DFT results

According to r²SCAN, the (10-14) facet of MgNi3S4 (space group R-3m) (remark: may be polar) has a surface energy of 1.06 J/m².
At the r²SCAN level, the (10-17) surface of Nb3V2Mn7 (space group R3m) shows a surface energy of 2.47 J/m².
According to r²SCAN, the (11-20) facet of TiNiSi (space group P-62m) has a surface energy of 2.53 J/m².
At the r2SCAN+rVV10 level, the (0001) facet of 2H ε-GaSe shows a surface energy of 0.13 J/m².
At the r2SCAN+rVV10 level, the (213) facet of NbMn2 (space group I4/mmm) shows a surface energy of 2.52 J/m².
According to r2SCAN+rVV10, the (114) facet of GaGe2Bi (space group I-42d) has a surface energy of 0.75 J/m².
According to r²SCAN, the (100) facet of W3Al (space group Pm-3n) has a surface energy of 3.22 J/m².
At the r2SCAN+rVV10 level, the (112) facet of chalcopyrite ZnSnN2 (space group I-42d) (remark: may be polar) shows a surface energy of 2.20 J/m².
At the r²SCAN level, the (101) facet of VO (space group Pmmn) shows a surface energy of 1.40 J/m².
At the r2SCAN+U level, the (10-14) surface of Mg2FeOsO6 (space group R3) (remark: may be polar) shows a surface energy of 1.46 J/m².
According to r²SCAN, the (105) facet of GdCo2Ga2 (space group I4/mmm) has a surface energy of 1.25 J/m².
At the r²SCAN level, the (001) facet of CaMgPb (space group P4/nmm) shows a surface energy of 0.45 J/m².